Calculated properties

We ran PBEsol on the (11-20) surface of WSiC2 in No. 186 (4.6 Å slab) and found that its mean distance to the nearest neighbour is 1.876 Å, its distance between the film's outermost nuclei is 3.207 Å and its shortest distance between two atoms is 1.821 Å.
We ran SevenNet-0 (machine-learned potential) on a substitutional H impurity at the O site (HO) (site 2 of 6) in TaNbO5 in No. 10 (sublattice concentration 1/20) and found that its substitution energy is 3.54 eV.
We ran LDA on TaWMo2P4 in No. 25 (remark: doubtful: it includes the strain energy of another functional's geometry) and found that its formation energy is -0.76 eV per atom.
We ran PET-OMat-S (machine-learned potential) on neutral interstitial Y (Y_i) in LaYCuO4 in No. 107 (35-atom host supercell, chemical potentials taken from the elemental phases) and found that its formation energy is -1.65 eV.
When ordered Sn0.5Ge0.5Se1.5S0.5 in No. 1 is calculated with PBE+D3(BJ), the mean electron effective mass is 0.23 electron masses.
We ran PBE on Ir2PtNiSi4 in No. 6 and found that its density of states within about 0.4 eV of the Fermi level is 0.247 states/eV per atom.
When a two-dimensional crystal of In5GaSe4S2 in No. 8 (1L) is calculated with r2SCAN+D3(BJ), the ionization potential is 6.28 eV.
When the (11-20) surface of ordered Cd0.5Zn0.5Te in No. 160 (9.0 Å slab) is calculated with PBE+D3(BJ), the ionization potential is 5.23 eV.